Simulation summary

Formula & Space group & System & Method & Remark & Result \\
\hline
CdSiPCl & P3m1 & - & rev-vdW-DF2 & doubtful & density of states within about 0.2 eV of the Fermi energy 0.189 states/eV per atom \\
W$_3$S$_5$Se & - & two-dimensional crystal, uniaxial Δa/a$_0$ = +1.5%, with a the shortest lattice vector & GFN1-xTB (tight binding) & doubtful & hole effective mass m$_h$* harmonically averaged over directions 0.692 m_0 \\
Mo$_6$FeSe$_8$ & R$\bar{3}$ & - & PBEsol & - & density of states within about 0.4 eV of the Fermi energy 0.612 states/eV per atom; degree of spin polarisation around E$_F$ -17.28 %; largest atomic spin magnetic moment 2.993 Bohr magnetons \\
ZrSi$_3$C$_2$Ge$_2$ & Pm & - & PBEsol & - & formation energy per atom 0.1 eV/atom \\
Cd$_3$B$_2$Pb$_3$C$_2$ & P$\bar{6}$m2 & - & PET-OMAD-S (machine-learned potential) & - & volume per atom 19 Å3/atom \\
ordered NaMnP$_{0.25}$As$_{0.75}$ & Pmm2 & spin-paired calculation & PBEsol & - & lattice parameter a 3.752 Å; length of lattice vector b 7.488 Å; c-axis length 7.194 Å; calculated density 4.662 g/cc; mean nearest-neighbor separation 2.495 Å \\
LaAu$_3$SiAl & P2/m & - & r2SCAN & doubtful: it includes the strain energy of another functional's geometry & formation energy per atom -0.6 eV/atom \\
ordered In$_{0.125}$Ga$_{0.625}$Al$_{0.25}$As & Cm & - & PET-OMat-S+D3(BJ) (machine-learned potential) & - & arithmetic mean of the Voigt and Reuss shear moduli 36.50 GPa; Hill-averaged Young's modulus 92.21 GPa; Poisson's ratio (Hill) 0.263; hardness (Vickers, empirical estimate) 5.511 GPa; aggregate compressional wave velocity V$_P$ 4.806 km s⁻¹; transverse sound velocity v$_t$ of the polycrystalline aggregate 2.724 km s⁻¹ \\